| crystal | case | method | remark | result |
|---|---|---|---|---|
| the reaction CH2CCH(CH2)O* → CH2CH(O)CCH* + H* on Rh(100) | - | r²SCAN+rVV10//rev-vdW-DF2 | not checked against measurements | reaction energy with each species adsorbed separately -0.42 eV |
| reaction Zr(N(CH3)2)(Cp)* → Zr(N(CH3)2)* + (Cp)* on Al-terminated D023-ZrAl3(110) | - | optB88-vdW//rev-vdW-DF2 | this method puts whole depositions too far uphill | reaction energy with each species adsorbed separately 1.64 eV |
| dissociation of adsorbed Si2H6 into 2 adsorbed SiH3 on Ru(0001) at an acac precoverage of 1.9 nm⁻² | 1.59 nm² cell, acac: acetylacetonate | RPBE//rev-vdW-DF2 | not checked against measurements; an adsorbate has partly split; it may split as it lands; a bond is so stretched that an adsorbate may be little more than its pieces | reaction energy with each species adsorbed separately 0.04 eV |
| surface reaction CH3CHC_ads → CH2CHC_ads + H_ads on tetragonal MoSi2(110) terminated by both Mo and Si atoms | - | r²SCAN+rVV10//rev-vdW-DF2 | not checked against measurements | reaction energy with each species adsorbed separately 0.18 eV |
| reaction Ti(CH2)(CH3)Cp2* → Ti(CH3)Cp2* + CH2* on Si/Ti-terminated Ti5Si3(0001) | - | RPBE//rev-vdW-DF2 | this method puts whole depositions too far uphill; a bond is so stretched that an adsorbate may be little more than its pieces; the program warned about an electronic state; an adsorbate's ring lies on the surface, and has nearly left its metal | reaction energy with each species adsorbed separately -1.60 eV |
| decomposition of surface-bound Ni(CH3N(CH3)CH2CHN(CH3)CH3) to adsorbed Ni and adsorbed CH3N(CH3)CH2CHN(CH3)CH3 on nickel (111) | - | r²SCAN+rVV10//rev-vdW-DF2 | this method puts whole depositions too far uphill | reaction energy with each species adsorbed separately 0.01 eV |
| elementary step *CH3N(CH3)CHC(CH2)O → *CH3N(CH2)CHC(CH2)O + *H on the Ni/Si-terminated (010) facet of NiSi in the cell setting with b < a < c | - | r²SCAN+rVV10//rev-vdW-DF2 | not checked against measurements | reaction energy with each species adsorbed separately -0.48 eV |
| hydrogenated a-SiCN containing 21 atom % H (Si46N32C26H28 supercell) | reaction Si-H + HBr → Si-Br + H2 of one molecule with one Si-H bond, at one 1.49 Å Si–H bond selected for a low transition-state energy, attacked Si coordinated by 1 H and 3 C, leaving H by 1 Si | r²SCAN on r²SCAN+rVV10 geometries | the same calculation in r2SCAN+rVV10 missed its lab check on reaction energies; the glass is a bond-switching model; this glass's gap and easiest reactions may be those of defects | ΔE_rxn (vs. free molecule + empty glass, by-product removed to the gas phase, negative = favourable) -0.75 eV |
| reaction cyclo[CH2CHCHCHCHCH]* → C6H6* + H* on Al/Ru-terminated RuAl(110) | - | RPBE//rev-vdW-DF2 | not checked against measurements | reaction energy with each species adsorbed separately -0.36 eV |
| the reaction HCOOH* → HCO* + OH* on Ir(111) precovered with 2.9 PF3 per nm² | 1.03 nm² cell | r²SCAN+rVV10//rev-vdW-DF2 | not checked against measurements | reaction energy with each species adsorbed separately 0.00 eV |
| detachment of the dmap ligand from AlH2(dmap)* on NiAl(100) (Al-terminated) | dmap: 1-dimethylamino-2-propoxide | rev-vdW-DF2 | this method puts whole depositions too far uphill | reaction energy with each species adsorbed separately 0.36 eV |
| surface reaction CH3CH2OH_ads → CH3CH2O_ads + H_ads on Mo(110) with 10.7 × 10¹⁴ cm⁻² of preadsorbed CO | A = 1.12 nm² | RPBE//rev-vdW-DF2 | not checked against measurements | reaction energy with each species adsorbed separately -0.63 eV |
| CH2N(CH2)CH2CH2N(ads) → CH2N(CH)CH2CH2N(ads) + H(ads) on CoSi2(110) with mixed Co/Si termination | - | r²SCAN+rVV10//rev-vdW-DF2 | not checked against measurements | reaction energy with each species adsorbed separately 0.00 eV |
| a-La2O3 | reaction La-O + CH3OH → La-OCH3 + H-O of one molecule with one La-O bond, avg. over 2 typical bond sites | r²SCAN on r²SCAN+rVV10 geometries | the same calculation in r2SCAN+rVV10 missed its lab check on reaction energies; a learned potential made the glass; the search is unsure in glasses with a metal; many such bonds gave no path; at some sites the attacked bond doesn't fully break; at some sites the search may have missed a lower form | energy of reaction from the separated gas molecule and glass, negative when energetically favored 0.91 eV |
| the reaction SiH2Cl2* → SiH2Cl* + Cl* on Si-terminated NiSi2(111) precovered with 5.2 CH2CHCH2 per nm² | 1.15 nm² cell | optB88-vdW//rev-vdW-DF2 | not checked against measurements; the surface itself rearranges; the layer has a lower arrangement that the search missed; the search may have missed a lower arrangement of the layer | reaction energy with each species adsorbed separately -0.35 eV |
| reaction Cu(hfac)(cod)* + O* → Cu(cod)* + CF3C(O)2CHC(CF3)O* on Cu(111) | cod: 1,5-cyclooctadiene, hfac: hexafluoroacetylacetonate | RPBE//rev-vdW-DF2 | this method puts whole depositions too far uphill | reaction energy with each species adsorbed separately 0.34 eV |
| a-InGaZnO4 | reaction Zn-O + CH3OH → Zn-OCH3 + H-O of one molecule with one Zn-O bond, lowest value found among bonds of this type | rev-vdW-DF2 on r²SCAN+rVV10 geometries | the same calculation in r2SCAN+rVV10 missed its lab check on reaction energies; a learned potential made the glass; the search is unsure in glasses with a metal; the attacked bond doesn't fully break | energy of reaction from the separated gas molecule and glass, negative when energetically favored 0.46 eV |
| reaction Hf(CH3)(NH3)Cp2* → Hf(CH3)Cp2* + NH3* on Hf/N-terminated HfN(100) | - | RPBE//rev-vdW-DF2 | this method puts whole depositions too far uphill | reaction energy with each species adsorbed separately -0.49 eV |
| amorphous La2Si2O7 | reaction La-O + HBr → La-Br + H-O of one molecule with one La-O bond, at one 2.41 Å bond picked for a low transition state, with the attacked La bonded to 7 O, and the leaving O to 1 Si and 2 La at angles of 97° and 121° to the bond | rev-vdW-DF2 on r²SCAN+rVV10 geometries | the same calculation in r2SCAN+rVV10 missed its lab check on reaction energies; a learned potential made the glass; other bonds change too; the search is unsure in glasses with a metal; the molecule falls apart with no barrier; the attacked bond doesn't fully break | energy of reaction from the separated gas molecule and glass, negative when energetically favored -1.21 eV |
| otherwise H-covered Si(110) | reaction SnCl3* + H* → SnCl2* + HCl(g) (elimination from an adsorbed fragment; the group's Cl leaves with the other site's H, and its Sn atom bonds to that site) at two bonded surface atoms (Ge-SnCl3 and Ge-H), 1.25 nm² cell | rev-vdW-DF2//r²SCAN+rVV10 | not checked against measurements | energy of the separated products relative to the initial state 1.92 eV; energy of reaction to the adsorbed products, without desorption 1.68 eV; E_des of the gas-phase product 0.25 eV |
| α-cristobalite SiO2(101) at a hydroxyl coverage of 4.9 nm⁻² (one OH per silanol Si) | reaction O-H* + O-AlMe2* → (O)2AlMe* + CH4 (later ligand exchange; following O-H* + AlMe3 → O-AlMe2* + CH4; the grafted Al is bonded to one O and one OH of the surface), simulation cell of area 1.63 nm² | rev-vdW-DF2//r²SCAN+rVV10 | not checked against measurements | energy of the separated products relative to the initial state -0.73 eV; ΔE_r (to separated products, best site found) -0.87 eV; energy of reaction to the adsorbed products, without desorption -0.88 eV; E_des of the gas-phase product 0.16 eV |
| CCHCHCHCC(ads) → CCHCHCHC(ads) + C(ads) on Pt(111) | - | rev-vdW-DF2 | not checked against measurements | reaction energy with each species adsorbed separately -0.42 eV |
| reaction cyclo[C(CH3)(SiCl3)CHCHCHCH]* → cyclo[C(CH3)(SiCl2)CHCHCHCH]* + Cl* on Si-terminated ZrSi2(021) (axes c < a < b) | - | r²SCAN+rVV10//rev-vdW-DF2 | not checked against measurements | reaction energy with each species adsorbed separately -1.23 eV |
| SiCl3OC(CH3)(CHC(CH3)(O))* → acac* + SiCl3* step on ScSi(010) (Sc/Si termination, axes c < a < b) | acac: acetylacetonate | optB88-vdW//rev-vdW-DF2 | not checked against measurements; a lower, chelated state may have been missed | reaction energy with each species adsorbed separately -1.68 eV |